First-principles data

| compound | system | functional | remark | Arrhenius activation energy of the reaction from the adsorbed state (250 °C) [eV] | log10 of the rate constant of the reaction from the adsorbed state in s⁻¹ (250 °C) | log10 of the reverse rate constant in s⁻¹ (250 °C) | Arrhenius activation energy of desorption of the gaseous product (250 °C) [eV] | log10 of the rate constant of desorption of the gaseous product in s⁻¹ (250 °C) | log10 of the reaction probability per collision (250 °C) |
|---|---|---|---|---|---|---|---|---|---|
| a-SiO2 with a surface OH coverage of 4.1 per nm² | reaction [C4H9O3P]H* + RuCp2 → [C4H9O3P]Ru(C5H5)* + CpH (RuCp2 = bis(cyclopentadienyl)ruthenium) at a full inhibitor layer of butylphosphonic acid (bound by BuPO3H2 + OH* → PC4H10O3* + H2O; 3.4 per nm²), less one molecule per cell,, 1.45 nm² surface unit cell, gas-phase pressure of 10 Pa | transition-state theory on optB88-vdW//r2SCAN+rVV10 | not checked against measurements; one patch of a glass that a learned potential made; the slab has a lower form; with estimated vibrations | 1.96 | -7.3 | 1.2 | 1.73 | 1.3 | -12.7 |